Within SevenNet-0 (machine-learned potential), Ca3SnO5 (I4/mcm) is found to have a volume of 14.5 Å³ per atom.